Computed values

1. Gd2ZnO4 (C2/m), (311) surface, ending in Gd2ZnO over 3 O: DFT-r2SCAN surface energy per unit area 0.9 J m⁻²
2. rock-salt ScN (Fm-3m), (110) surface, ending in half a plane of ScN over ScN: DFT-r2SCAN surface energy per unit area 2.1 J m⁻²
3. PbTiO3 (P21/m), (001) surface, ending in O over O and Pb: DFT-r2SCAN surface energy per unit area 0.7 J m⁻²
4. Zr-Sn-Bi compound ZrSnBi (P4/nmm), (101) surface, top layer Bi, then Sn: r²SCAN+rVV10 surface energy per unit area 1.2 J m⁻²
5. Sc6As5Te (C2/m), (131) surface, ending in Sc over Sc4As5Te: DFT-r2SCAN surface energy per unit area 0.7 J m⁻²
6. Rb2HgO2 (rubidium mercury oxide) (I4/mmm), (001) surface, top layer Rb, then O: DFT-r2SCAN surface energy per unit area 0.2 J m⁻²
7. Ca-La-Y compound CaLa5Y6 (C2/m), (10-1) surface, top layer CaLa5Y6, then CaLa5Y6: DFT-r2SCAN surface energy per unit area 0.8 J m⁻²
8. Sn (Fm-3m), (100) surface, ending in Sn over Sn: DFT-r2SCAN surface energy per unit area 0.3 J m⁻² [experimental value: Sn (I41/amd): mean surface energy = 0.685 J/m² (solid-vapour, at the melting point)]
9. V-Pd compound V2Pd3 (I4/mmm), (101) surface, top layer half a layer of Pd, then Pd and V: DFT-r2SCAN surface energy per unit area 2.0 J m⁻²
10. C6H8CdI2N4(201) slab (C2/c), top layer H, then H (out of NH), C, C, half a layer of I, C, N (out of NH), H and N: r²SCAN+rVV10 surface energy per unit area 0.1 J m⁻²
11. USbTe(101) slab (P4/nmm), top layer Te, then Sb: r²SCAN+rVV10 surface energy per unit area 0.9 J m⁻²
12. FeTe2 (iron telluride) (Pa-3), (100) surface, top layer half a layer of Fe, then Te: DFT-r2SCAN surface energy per unit area 0.4 J m⁻²